Simulation summary

[r2SCAN ΔSCF on r2SCAN+rVV10 geometries] hydroxylated monoclinic ZrO2(001), with 7.5 bridging OH per nm², Zr atom (in C9H17N2Zr; bonded to 2 N and 5 C, and to 3 O of the surface) of the adsorbed product of the step O-H* + ZrCp(NMe2)3 → O-Zr(C5H5)(NMe2)2* + HNMe2, coverage 0.93 per nm² (remark: its lab check passed, but had no case like this; the product may have lower forms; less sure for a transition metal in a compound): ΔBE(Zr 3d5/2) vs. the substrate peak = -0.58 eV, initial-state component of the Zr 3d5/2 binding energy shift with respect to the substrate line = -0.32 eV, final-state (screening) contribution to the Zr 3d5/2 binding energy shift from the substrate line = -0.26 eV